First-principles data

crystal; symmetry; system; theory; remark; result; experiment
Gd2Al3; R-3m; (0001) surface; r²SCAN; -; surface energy γ 0.72 J/m^2; -
Li2Sn; Cmcm; -; r²SCAN; -; magnetization M 0.00 μ_B/atom; -
Co8Ir; I4/mmm; (211) surface; r²SCAN; -; surface energy γ 2.61 J/m^2; -
BaGe16O48Sr15; Fm-3m; -; r²SCANh; -; magnetization M 0.00 μ_B/atom; -
Ge4Ni4Sc3; Immm; -; r²SCAN; -; "mass per unit volume 6.67 g cm⁻³; energy relative to competing phases -22 meV/atom; cohesive energy Ec 4.96 eV per atom; density of states at the Fermi energy 0.46 per eV per atom"; -
Al2S3; R-3c; -; GW (G0W0 from r²SCAN); -; theoretical bandgap 3.87 eV; Al2S3 (α, P61): band gap = 4.1 eV (300 K)
Pd3Ga7; Im-3m; neutral Pd vacancy, Pd-rich; r²SCAN; -; defect formation enthalpy ΔHf 2.04 eV; -
Cu (copper); Pm-3m; nonmagnetic calculation; r²SCAN+rVV10; -; "mass per unit volume 9.16 g cm⁻³; cohesive energy Ec 4.09 eV per atom; density of states at the Fermi energy 0.306 per eV per atom"; "Cu (fc cubic, Fm-3m): density = 8.96 g/cm³ (293 K); Cu (fcc, Fm-3m): cohesive energy = 3.49 eV per atom"
O2Ti3 (01-12); R-3c; -; r²SCAN; -; surface energy γ 1.99 J/m^2; -
Al2MgN4Si; Pmn21; -; HSE06; -; "theoretical smallest direct gap 5.81 eV; mass per unit volume 3.22 g cm⁻³; energy relative to competing phases 4 meV/atom"; -
Co3Nb2Si Laves phase; -; -; r²SCAN; -; volume 12.6 Å³ per atom; -
La12Ni6Zn; Im-3; H interstitial defect (H_i); r²SCAN; -; "Eb of one added H atom 0.88 eV; partial atomic volume of a single added H atom 2.7 Å³; change in total magnetic moment of the cell on adding one H atom 0.00 Bohr magnetons"; -
PbSnTe2; R-3m; -; HSE06; -; "valence band complexity factor Nv*K* from HSE06 3.9; smallest principal hole effective mass (HSE06) 0.04 m_0; HSE06 hole effective mass along the heaviest direction 0.04 m_0; smallest HSE06-calculated vertical energy distance from the hole band to the next band near the VB edge 1.34 eV; assured hole complexity factor calculated with the HSE06 hybrid functional 1.2; assured hole density-of-states effective mass (HSE06) 0.05 m_0"; -
L12 Pt3Sc (211); Pm-3m; -; PBEsol; -; workfunction 4.61 eV; -
Mo11O48TiW12; Cmmm; -; r²SCAN+U; the magnetic order is undecided; "maximum atomic magnetic moment μ_max 1.75 Bohr magnetons; saturation magnetization 0.61 T; energy advantage of parallel spin alignment over the best alternative arrangement -1 meV per magnetic atom"; -
SrCaGe; P4/nmm; (101) surface; r²SCAN; -; surface energy γ 0.47 J/m^2; -